DFT results

Task: estimate the PBEsol result for Cu substituting for Pd (Cu_Pd) (5-fold site) in orthorhombic Pd2LaSbP (space group Cmme) (1 in 12).
Answer: substitution energy 0.97 eV

Task: estimate the MACE-MPA-0 (machine-learned potential) result for monoclinic ordered ScZrFeSi1.5Ge0.5 (space group Cm).
Answer: shear sound speed (polycrystalline) 3.648 km/s and Debye temperature from elastic constants 476.3 K

Task: estimate the PBEsol result for Sb substituting for S (Sb_S) (site 2 of 6) in triclinic Sc2S3 (space group P-1) (1 in 24) (remark: doubtful: the moment doesn't fit the electron count, so bands are partly filled on this k-mesh).
Answer: total magnetic moment per cell 0.867 μB and maximum site-projected spin moment 0.279 μB

Q: What does PBEsol give for Ba2MgAu (space group R3m)?
A: The bulk modulus is 15 GPa.

Q: What does r2SCAN give for tetragonal Ru3HfSc2 (space group P4/mmm)?
A: The E_form is -0.71 eV/atom.

Task: estimate the r2SCAN result for tetragonal Ru7Ge2Si5 (space group P4/mmm).
Answer: E_form -0.52 eV/atom

Q: What does PBEsol give for As substituting for Sn (As_Sn) in hexagonal Sn3Ti5 (space group P63/mcm) (8.33% As)?
A: The DOS near EF (about ±0.4 eV) is 0.899 states/eV per atom.

Task: estimate the PBEsol result for tetragonal Pd3NiSi4 (space group I4mm).
Answer: bulk modulus 177 GPa

Q: What does mBEEF give for a neutral vacancy on the Li sublattice (V_Li) in rhombohedral Ti3LiO6 (space group R3) (40-atom cell)?
A: The DOS near EF (about ±0.4 eV) is 0.332 states/eV per atom, the spin polarization near the Fermi level is 41.55 %, the total magnetic moment per cell is 3 μB and the maximum site-projected spin moment is 0.366 μB.

Task: estimate the r2SCAN+D3(BJ) result for a neutral Cu interstitial in NaO (space group P63/mmc) (32-atom cell, O-rich).
Answer: formation energy 2.03 eV

Q: What does MS1 give for As substituting for Bi (As_Bi) (site 1 of 3) in monoclinic Bi3SbSe3Te3 (space group Cm) (1 in 12) (remark: doubtful: it includes the strain energy of another functional's geometry)?
A: The substitution energy is 0.60 eV.

Q: What does PET-OMat-S (machine-learned potential) give for CoBiS2 (space group C2/m)?
A: The V/N is 20.2 Å3/atom.